Simulation summary

| Compound | Space group | System | Functional | Remark | me* [m_e] |
|---|---|---|---|---|---|
| triclinic As4 Be1 Ge1 Si1 Zn1 | P1 | - | GGA-PBEsol | - | 0.32 |
| triclinic Cd2 Ga1 Li1 S1 Se3 | P1 | - | GGA-PBEsol | - | 0.15 |
| trigonal In1 S3 Sb1 | P3m1 | at the lattice parameters of InSbSe3 | DFT-LDA | - | 0.30 |
| HfSnPt2Se8 | P2/m | - | DFT-LDA | doubtful: the gap is so narrow that the bands may be inverted | 0.31 |
| tetragonal Bi1 F1 Pb1 Se2 | P4/nmm | - | AM05 | - | 0.18 |
| triclinic C5H4P2O3Se2 | P-1 | at 2 gigapascals | HSE06+D3 | doubtful | 2.04 |
| orthorhombic Mg1 S6 Zn5 | C222 | at the lattice parameters of MgCd5S6 | GGA-PBEsol | - | 0.14 |
| CsK5P2 | P3m1 | on the lattice of RbK5P2 | PBEsol+D3(BJ) | - | 0.18 |
| In4GaScN6 | Pmm2 | - | GGA-PBEsol | - | 0.11 |
| Al2Se3S2 | Cm | - | r²SCAN | - | 0.66 |
| Mo2S3Te | - | sheet | WC | - | 0.62 |
| tetragonal ordered Cd0.6Zn0.4Te | I-4m2 | - | GGA-PBEsol | - | 0.07 |